Calculated properties

crystal; space group; system; functional; result
HfBr4; P-43m; -; HSE06@PBE; calculated direct band gap 5.486 eV
In5GaSb6; C2/m; shear strain of +3.6% between the [010] and [001] directions; r²SCAN; "average nearest-neighbor distance 2.962 Å; shortest In nearest-neighbour distance 2.993 Å; longest In bond length in the first coordination shell 3.097 Å"
Ni2GaAs; Pmn21; -; GGA-PBEsol; N(E) within ~0.2 eV of EF 0.393 states/eV per atom
Ti2HfMoC4; C2/m; uniaxially strained by +1.2% along [010]; PET-OMAD-S (machine-learned potential); "strain energy Es 1.644 meV/atom; tension-positive uniaxial stress 4.259 GPa"
RhHgPb4; I422; -0.75% uniaxial strain along [100]; PET-OMAD-S (machine-learned potential); "strain energy Es 0.218 meV/atom; tension-positive uniaxial stress -0.372 GPa"
HfNiGeSi; Pmn21; -1.2% biaxial strain in the (010) plane; AM05; N(E) within ~0.2 eV of EF 0.286 states/eV per atom
ordered Sc0.5In0.25Al0.25N; Pmmm; under 20 GPa pressure; GGA-PBE; hole effective mass mh* harmonically averaged over directions 0.448 m_0
Heusler LiAg2In; Fm-3m; -; WC; "N(E) within ~0.2 eV of EF 0.281 states/eV per atom; average Fermi velocity 12.39 10⁵ m/s"
W2Mo3; C2/m; +1% uniaxial strain along [001]; LDA; N(E) within ~0.2 eV of EF 0.582 states/eV per atom
WNbS2Se2; P3m1; -; PBE+D3(BJ); cell volume per atom 19.2 Å³ per atom
LiSbBr4; -; free-standing 2D crystal; AM05; conduction-band effective mass 0.42 m_0
CsAu3AsCl; P3m1; cell parameters taken from CsAu3PCl; GGA-PBEsol; calculated direct band gap 0.720 eV